Within HSE, ordered CsBr0.6I0.4 (C2/m) is found to have an a-axis length of 19.00 Å, a lattice parameter b of 5.227 Å and a unit cell dimension c of 13.62 Å.
MnFe2Ni3 (100) (C2/m) (14.9 Å film) was studied in LDA, where its workfunction equals 4.19 eV.
Within r²SCAN, Ni substituting for Zn in Mg3Sc2Au2Zn (P-4m2) (1 in 4) is found to have a density of states within about 0.4 eV of the Fermi energy of 0.470 states/eV per atom.
Within GW (G0W0 from r2SCAN), N substituting for O (4-fold site) in Ba2Sc2O5 (Cm) (1 in 20) is found to have a theoretical largest gap near E_F of 2.291 eV and a theoretical electronic gap between occupied and empty levels of 2.291 eV.
The (110) surface of SrV3O8 (C2/m) (4.7 Å film) was studied in PBEsol+DMFT, where its maximum dynamically screened moment of a d shell in the paramagnetic state equals 0.978 μB and its maximum instantaneous local moment of a d shell equals 1.564 μB.
HfZrC (11-20) (P3m1) (4.9 Å film) was studied in GGA-PBEsol, where its workfunction equals 3.33 eV.
Ga2SSe2 (010) (Cm) (9.4 Å film) was studied in HSE, where its electron affinity χ equals 3.52 eV.
Within SevenNet-l3i5 (machine-learned potential), O(N) (site 2 of 2) in Nb6CN2 (P312) (1 in 6) is found to have a substitution energy E_sub of -0.09 eV.